First-principles data

crystal  symmetry  system  functional  remark  result
HgIn4P4S  R3m  holes  HSE06+SOC  -  thermoelectric power (TEP) at 900 K with doping of 1e+18 per cubic centimetre 649 μV/K; thermoelectric power (TEP) at 900 K with doping of 1e+19 per cubic centimetre 454 μV/K; thermoelectric power (TEP) at 900 K with doping of 1e+20 per cubic centimetre 266 μV/K; thermoelectric power (TEP) at 900 K with doping of 1e+21 per cubic centimetre 116 μV/K
CuBO₂  I4̄2d, no. 122  holes  r²SCAN+SOC  The undoped crystal's own electrons and holes change the coefficient by 10 μV/K or more up to 10¹⁹ per cm³ at 900 K, and the second set's often at heavier doping and lower temperature too. Those values, of which some even have their sign reversed, hang on the gap, and on giving electrons and holes the same relaxation time. r2SCAN usually makes a gap too narrow. HSE06 gives these bands a gap of 2.85 eV; The holes are so heavy that they may hop rather than move in bands, which the calculation assumes  thermoelectric power (TEP) at 600 K with doping of 1e+18 per cubic centimetre 893 μV/K; thermoelectric power (TEP) at 600 K with doping of 1e+19 per cubic centimetre 701 μV/K; thermoelectric power (TEP) at 600 K with doping of 1e+20 per cubic centimetre 503 μV/K; thermoelectric power (TEP) at 600 K with doping of 1e+21 per cubic centimetre 305 μV/K
Ti₃AlC₄  Pm3̄m, no. 221  -  r2SCAN  -  unscreened plasma energy ħω_pl 4.7 eV; rms Fermi velocity √⟨v_F²⟩ 0.51 ×10⁶ m/s; N(E_F) for both spins 0.34 per eV per atom; dimensionless electron–phonon coupling (EPC) strength λ 0.42; λ_tr 0.42; phonon energy at which the cumulative transport electron-phonon coupling reaches half its total 39 meV
tetragonal NdVO₄  -  -  r2SCAN  -  vibrational free energy F_vib at T = 50 K 70 meV per atom; vibrational free energy F_vib at T = 100 K 69 meV per atom; vibrational free energy F_vib at T = 200 K 59 meV per atom; vibrational free energy F_vib at T = 298 K 41 meV per atom; vibrational free energy F_vib at T = 600 K -48 meV per atom; vibrational free energy F_vib at T = 1000 K -220 meV per atom
Cd4BeS5  I-4  at 300 K  r2SCAN  -  phonon frequency at 50% of cumulative κ_lat (grain size 100 nm) 41 1/cm; phonon frequency at 90% of cumulative κ_lat (grain size 100 nm) 91 1/cm
wurtzite-derived Mg2SbN3  Cmc21  -  r2SCAN  -  single-axis rms displacement u_rms (Mg, 0 K) 0.050 angstrom; single-axis rms displacement u_rms (Sb, 0 K) 0.031 angstrom; single-axis rms displacement u_rms (N, 0 K) 0.053 angstrom
BaSb₂F₁₂  P1̄, no. 2  -  r²SCAN+rVV10  -  average second-order on-site IFC of Ba atoms 87 N/m; average second-order on-site IFC of Sb atoms 807 N/m; average second-order on-site IFC of F atoms 163 N/m
M'-type GdTaO₄  -  -  r2SCAN  -  O a-axis RMS displacement at 298 K 0.077 angstrom; rms displacement of O along the b axis at 298 K 0.078 angstrom; root-mean-square displacement of oxygen along the c axis at 298 K 0.078 angstrom